compound & system & theory & remark & (0/-2) charge transition level above the VBM of amorphous Si$_{3}$N$_{4}$ [eV] \\
\hline
Ge on Si's site near the interface of SiO2 on Si3N4 & 0.9 Å into the amorphous SiO2 from interface 2, at a site bonded to 1 N + 3 O & HISS & one site in one model; the same calculation in HSE06 missed its lab check & 3.82 \\